First-principles data

ZrNbSTe3 in P3m1 by LDA (remark: doubtful: it includes the strain energy of another functional's geometry) => energy of formation -0.76 eV/atom
CoPuC2 in Amm2, +0.75% (001) biaxial strain by CHGNet 0.3.0 (machine-learned potential) => energy relative to the unstrained cell 0.606 meV/atom, mean in-plane stress, positive in tension 1.197 GPa
HfLa2MgO6 in R3 by SevenNet-l3i5 (machine-learned potential) (remark: without LO-TO splitting) => top optical phonon 680 cm-1
Au2Mg2Ba in I4/mmm, uniaxial strain ∥ [001]: +0.75% by r²SCAN => density of states within about 0.2 eV of the Fermi level 0.436 states/eV per atom, energy relative to the unstrained cell 0.132 meV/atom, uniaxial stress, positive in tension 0.321 GPa
Ga3Na4Ge in Pmm2 by SevenNet-0 (machine-learned potential) => lowest optical phonon at the zone centre (negative if imaginary) 27.02 cm⁻¹
PbBe3S4 in P-43m by GGA-PBEsol => mean electron mass 0.66 m_e
TiGaInScO6 in R3 by r²SCAN => spin polarisation near the Fermi level 93.93 %, largest spin moment on one atom 0.721 μB
TaMoS4 in P-6m2 by rev-vdW-DF2 => energy of formation -1.10 eV/atom
tantalum arsenide in I4_1md, uniaxial strain ∥ [100]: -1% by GGA-PBEsol => computed band gap 0.00 eV
UIrSi in Pnma, +1% biaxial strain in the (001) plane by GGA-PBEsol => lattice constant a 6.678 Å, lattice constant b 4.267 Å, lattice constant c 7.350 Å, density 14.54 g/cm³, mean distance to the nearest neighbour 2.587 Å, shortest distance from U to its first shell of neighbours 2.796 Å
NiNb7 in Im-3m, using the V7Ni cell parameters by r²SCAN => bulk modulus 467 GPa
CrMnP2 in P6_3/mmc, using the MnWP2 cell parameters by r²SCAN-L => net moment 0.56 μB/atom
Ba4AsO6 in R-3c by MS-PBEl (remark: doubtful: it includes the strain energy of another functional's geometry) => energy of formation -2.18 eV/atom
Pt4Ti3 in I4/mmm by rMS-RPBEl => density of states within about 0.2 eV of the Fermi level 0.682 states/eV per atom
CaGeSeO6 in P312 by PBEsol+U => computed smallest direct gap 3.045 eV
NiCoGe2Si2 in R3m, +2% (0001) biaxial strain by GGA-PBEsol => density of states within about 0.2 eV of the Fermi level 0.254 states/eV per atom, energy relative to the unstrained cell 8.854 meV/atom, mean in-plane stress, positive in tension 5.117 GPa
BaVNiP2 in I-4m2 by GGA-PBEsol => lattice constant a 3.862 Å, lattice constant c 12.51 Å, density 5.499 g/cm³, mean distance to the nearest neighbour 2.500 Å, shortest distance from Ba to its first shell of neighbours 3.319 Å, longest distance from Ba to its first shell of neighbours 3.862 Å
InNi4Pt in P-6m2 by r²SCAN (remark: doubtful: it includes the strain energy of another functional's geometry) => energy of formation 0.05 eV/atom
Sn2Mn2Ba in I4/mmm by GGA-PBEsol => density of states within about 0.2 eV of the Fermi level 0.407 states/eV per atom, largest spin moment on one atom 3.601 μB
NaMnSi2O6 in C2/c, spins ferromagnetic by LAK => computed band gap 1.09 eV
MoNi2S2Se4 in P3m1 by HSE06 => computed band gap 0.00 eV
Ag4Zn2TiGeS8 in C2 by GGA-PBEsol => hole mass (harmonic mean over directions) 1.211 m_e
SnCa4Te5 in I4/mmm, P = 4.5 GPa by GGA-PBEsol => volume 28.7 Å³/atom
W5Al in C2/m by r²SCAN => density 16.67 g/cm³, mean distance to the nearest neighbour 2.701 Å, lattice constant a 9.899 Å, lattice constant b 3.161 Å, lattice constant c 6.367 Å, β of the conventional cell 108.9 °